DFT results

| compound | system | theory | remark | highest occupied level relative to that of the polar Pca2_1 film, aligned at the anions [eV] | conduction-band-minimum shift from the polar Pca21 film's value, anion-aligned [eV] |
|---|---|---|---|---|---|
| La-doped Pbcn HfO2 (6.25 cat.% La) with compensating O vacancies on 1.56% of O sites | coherent with the (111) plane of the polar phase at +2% biaxial strain, in its own most stable orientation, one SQS supercell (Hf30La2O63) | HSE06 on r2SCAN+rVV10 geometries | not checked against measurements | -0.15 | -0.24 |
| Gd-doped tetragonal (P42/nmc) HfO2 with Gd on 12.5% of cation sites and compensating vacancies on 3.12% of O sites | coherent with the (111) plane of the polar phase at -2% biaxial strain, in its own most stable orientation, one SQS supercell (Hf28Gd4O62) | HSE06 on r2SCAN+rVV10 geometries | not checked against measurements; the tetragonal cell is distorted, and is tetragonal only on average; 4f levels left out | -0.05 | 0.57 |
| polar o-HfO2 with 6.25% of the cations replaced by Nd and 1.56% of the O sites left vacant as compensation | coherent with the (111) plane of the polar phase at 0% biaxial strain, in its own most stable orientation, one SQS supercell (Hf30Nd2O63) | HSE06 on r2SCAN+rVV10 geometries | not checked against measurements; 4f levels left out | 0.00 | 0.00 |
| monoclinic P21/c HfO2 with 3.12% anion-site N doping and 1.56% of O sites vacant for charge compensation | coherent with the polar phase's (001) plane at 0% biaxial strain, in its own energetically preferred orientation, Hf32O61N2 simulation cell | HSE06 on r2SCAN+rVV10 geometries | not checked against measurements | -0.04 | 0.13 |
| non-polar orthorhombic (Pbcn) HfO2 with Al on 6.25% of the cation sites and Ta on 6.25% of the cation sites | clamped to the polar phase's (001) plane at -2% biaxial strain, in its own lowest orientation, one quasi-random Hf28Al2Ta2O64 cell | HSE06 on r2SCAN+rVV10 geometries | not checked against measurements | -0.33 | 0.03 |
| antipolar orthorhombic (Pbca) HfO2 with Ca on 6.25% of the cation sites and compensating vacancies on 3.12% of the O sites | clamped to the polar phase's (111) plane at 0% biaxial strain, in its own lowest orientation, one quasi-random Hf30Ca2O62 cell | HSE06 on r2SCAN+rVV10 geometries | not checked against measurements | -0.08 | 0.05 |
| polar orthorhombic (Pca21) HfO2 with La on 6.25% of the cation sites and Ta on 6.25% of the cation sites | clamped to the polar phase's (001) plane at -2% biaxial strain, in its own lowest orientation, one quasi-random Hf28La2Ta2O64 cell | HSE06 on r2SCAN+rVV10 geometries | not checked against measurements | -0.05 | -0.07 |
| Ti-doped polar orthorhombic HfO2 (Pca2₁) with Ti on 6.25% of cation sites | coherent with the (001) plane of the polar phase at 0% biaxial strain, in its own most stable orientation, one SQS supercell (Hf30Ti2O64) | HSE06 on r2SCAN+rVV10 geometries | not checked against measurements | 0.00 | 0.00 |
| monoclinic P21/c ZrO2 with 3.12% cation-site Zn doping and 1.56% of O sites vacant for charge compensation | coherent with the (001) plane of the polar phase at -2% biaxial strain, in its own most stable orientation, one SQS supercell (Zr31ZnO63) | HSE06 on r2SCAN+rVV10 geometries | not checked against measurements | -0.09 | 0.09 |